First-principles data

Compound & Space group & Case & Functional & Remark & Result \\
\hline
cubic ordered Mg0.75Cd0.25Te & #215 & palladium atom occupying a magnesium lattice site, an ordered alloy & r²SCAN+rVV10 with HSE06 band edges & spin-orbit coupling matters here, and is left out; less sure for a partly filled d or f shell; the host's gap may be too narrow & (1+/0) level relative to the valence band maximum 0.59 eV; (1+/0) level's depth below the conduction band minimum 2.16 eV; (0/1-) level relative to the valence band maximum 1.44 eV; (0/1-) level's depth below the conduction band minimum 1.32 eV; (1-/2-) level relative to the valence band maximum 2.38 eV; (1-/2-) level's depth below the conduction band minimum 0.37 eV \\
4H-silicon carbide & #186 & beryllium atom occupying a silicon lattice site neighboring a chlorine atom occupying a carbon lattice site, on the hexagonal site of C and the quasi-cubic site of Si, net spin 1 μB at charge 0 and 0 μB at charge -1 & HISS & depends on the cell's size; this method missed its lab check & (0/1-) level relative to the valence band maximum 3.26 eV; (0/1-) level's depth below the conduction band minimum 0.43 eV \\
cubic yttrium oxide & #206 & nickel atom occupying an yttrium lattice site, on the Y site with 6 O neighbours at a mean 2.28 Å, net spin 0 μB at charge +1 and 1 μB at charge 0 & hybrid DFT (HSE06) & - & (1+/0) level relative to the valence band maximum 1.05 eV; (1+/0) level's depth below the conduction band minimum 4.61 eV \\
gallium arsenide (GaAs) & - & tellurium atom occupying an arsenic lattice site neighboring a missing gallium atom, net spin 1 μB at charge -1 and 0 μB at charge -2 & DD-r²SCAN & - & (1-/2-) level relative to the valence band maximum 0.53 eV; (1-/2-) level's depth below the conduction band minimum 0.82 eV \\
an adatom of F on the Se face on free-standing monolayer WSSe (Janus 2H) & - & - & r²SCAN+rVV10 & such values missed their lab check & (1+/0) level relative to the valence band maximum -0.18 eV; (1+/0) level's depth below the conduction band minimum 2.03 eV; (+1/0) transition level referenced to vacuum -5.84 eV; (0/1-) level relative to the valence band maximum 0.54 eV; (0/1-) level's depth below the conduction band minimum 1.31 eV; (0/-1) transition level referenced to vacuum -5.13 eV \\
zeta-niobium pentoxide & - & interstitial tungsten & DD-RSH-CAM & a lower state may be missing; spin-orbit coupling matters here, and is left out; less sure for a partly filled d or f shell; an unsure finite-size correction; the guest may have taken a host atom's site; this method missed its lab check & (6+/5+) level relative to the valence band maximum 3.12 eV; (6+/5+) level's depth below the conduction band minimum 1.70 eV \\
α-Al2O3 & R-3c & C on O's site next to a vacancy of O, net spin 1 μB at charge -1 and 0 μB at charge -2, in a metastable form at charge -1 & DFT (r2SCAN) & this method missed its lab check & (1-/2-) level relative to the valence band maximum 4.12 eV; (1-/2-) level's depth below the conduction band minimum 3.03 eV \\
antiferrodistortive strontium titanate & - & mercury atom occupying a titanium lattice site, net spin 0 μB at charge 0 and 1 μB at charge -1, in a metastable form at charge 0 & HISS & one charge is never the lowest (negative U); depends on the cell's size; may include a distortion of the host itself; this method missed its lab check & (0/1-) level relative to the valence band maximum 1.40 eV; (0/1-) level's depth below the conduction band minimum 2.66 eV \\
substitutional Cl at the Se site in a freestanding 2H-WSe2 monolayer under a compressive biaxial strain of 2% & - & - & r²SCAN+rVV10 & such values missed their lab check & (1+/0) level relative to the valence band maximum 1.19 eV; (1+/0) level's depth below the conduction band minimum 0.58 eV; (+1/0) transition level referenced to vacuum -4.08 eV; (0/1-) level relative to the valence band maximum 1.63 eV; (0/1-) level's depth below the conduction band minimum 0.13 eV; (0/-1) transition level referenced to vacuum -3.63 eV \\
an extra Mg atom in amorphous silicon oxycarbide with 9% C and no H & - & mean over cells' lowest sites & r²SCAN+rVV10 on r²SCAN geometries & not checked against measurements; the glass is a bond-switching model; a charge between them is left out, as it didn't stay on the guest & (2+/0) level relative to the valence band maximum 2.41 eV \\
orthorhombic ordered Mg0.5Zn0.5O & #26 & phosphorus atom occupying an oxygen lattice site, an ordered alloy, on the 2a site with 2 Mg + 2 Zn neighbours at a mean 1.98 Å & DD-RSH-CAM & the host's gap may be too wide; this method missed its lab check & (0/1-) level relative to the valence band maximum 4.07 eV; (0/1-) level's depth below the conduction band minimum 1.67 eV \\
Rh interstitial in a-Hf2Si2O5N2 & - & mean over cells' lowest sites & PBEsol on r²SCAN geometries & not checked against measurements; a learned potential made the glass & (1+/1-) level relative to the valence band maximum 1.57 eV \\